According to r2SCAN, Ga2O7Si2 (C2/c, no. 15) has a crystallographic density D_x of 4.21 g/cc, a ΔE vs. competing phases of 27 meV atom⁻¹ and a cohesive energy of 5.74 eV per atom.
According to r2SCAN0, Y8Al7CrO24 (P-1) has a crystallographic density D_x of 5.49 g/cc and a ΔE vs. competing phases of 3 meV atom⁻¹.
According to r2SCAN+rVV10, CaNb3O6 (Immm, no. 71) has a crystallographic density D_x of 5.70 g/cc, a ΔE vs. competing phases of 9 meV atom⁻¹ and a cohesive energy of 6.89 eV per atom.
At the r2SCAN level, F5InMg (C2/c, no. 15) shows a crystallographic density D_x of 3.89 g/cc, a ΔE vs. competing phases of 134 meV atom⁻¹ and a cohesive energy of 4.33 eV per atom.
According to r2SCAN+rVV10, Zr3CBi (Cmcm) has a crystallographic density D_x of 8.51 g/cc, a ΔE vs. competing phases of -43 meV atom⁻¹, a cohesive energy of 6.38 eV per atom and a DOS at the Fermi level of 0.45 per eV per atom.
At the r2SCAN+rVV10 level, CdMg2Se3 (Cc, no. 9) shows a crystallographic density D_x of 4.12 g/cc, a ΔE vs. competing phases of 14 meV atom⁻¹ and a cohesive energy of 3.38 eV per atom.
At the r2SCAN level, Dy4NiRh3 (Pmmm, no. 47) shows a crystallographic density D_x of 10.87 g/cc, a ΔE vs. competing phases of 16 meV atom⁻¹ and a DOS at the Fermi level of 0.49 per eV per atom.
According to r2SCAN, BiNbO4 (Pbcn) has a crystallographic density D_x of 7.14 g/cc and a cohesive energy of 5.63 eV per atom. As measured, BiNbO4 (phase not stated) has a density of 7.297 g/cm³ (from XRD lattice parameters).
According to r2SCAN+U, MgO3V (P-1, no. 2) has a crystallographic density D_x of 4.09 g/cc and a ΔE vs. competing phases of 21 meV atom⁻¹.
At the r2SCAN+rVV10 level, BiTi7 (Cmmm, no. 65) shows a crystallographic density D_x of 6.22 g/cc, a ΔE vs. competing phases of 55 meV atom⁻¹, a cohesive energy of 4.67 eV per atom and a DOS at the Fermi level of 0.90 per eV per atom.
According to r2SCAN, La4STe3 (R-3m, no. 166) has a crystallographic density D_x of 6.31 g/cc, a ΔE vs. competing phases of 17 meV atom⁻¹, a cohesive energy of 5.15 eV per atom and a DOS at the Fermi level of 0.55 per eV per atom.
According to r2SCAN+rVV10, GeNa2S3 (P2_1/c, no. 14) has a crystallographic density D_x of 2.61 g/cc, a ΔE vs. competing phases of -10 meV atom⁻¹ and a cohesive energy of 3.59 eV per atom. When GeNa2S3 (P21/c) is measured, the density is 2.6 g/cm³ (monoclinic, calculated from lattice parameters, X-ray).
At the r2SCAN level, Rh3Sc2Sn (P-3m1, no. 164) shows a crystallographic density D_x of 8.71 g/cc, a ΔE vs. competing phases of 15 meV atom⁻¹, a cohesive energy of 5.58 eV per atom and a DOS at the Fermi level of 0.72 per eV per atom.
According to r2SCAN, BaN8SrV4 (P-31m, no. 162) has a crystallographic density D_x of 4.35 g/cc, a ΔE vs. competing phases of -34 meV atom⁻¹ and a cohesive energy of 5.54 eV per atom.
According to r2SCAN+rVV10, HIn2SbSe2 (P2_1/m, no. 11) (no spin) has a crystallographic density D_x of 5.12 g/cc and a cohesive energy of 2.98 eV per atom.
According to r2SCAN, C4Ga4Si (P6_3mc, no. 186) has a crystallographic density D_x of 5.51 g/cc, a ΔE vs. competing phases of 411 meV atom⁻¹ and a cohesive energy of 4.82 eV per atom.